Simulation summary

MoBO3 (space group R-3c); a test of r2SCAN+U's magnetic order (no splitting calculated) (remark: not an altermagnet); average altermagnetic splitting ⟨ΔE⟩ from HSE06: 0.000 eV
Fe$_2$Mn$_5$S$_8$ (space group Cm, monoclinic); r2SCAN meta-GGA; volume per atom: 21.4 Å³ per atom
pyrochlore Ru$_2$Ca$_2$O$_7$(110) surface; r2SCAN meta-GGA; surface energy σ: 1.39 J m-2
PtSrH$_3$ (space group Pm$\bar{3}$m, cubic); r2SCAN meta-GGA; rigidity modulus: 42 GPa; Young's modulus of elasticity: 110 GPa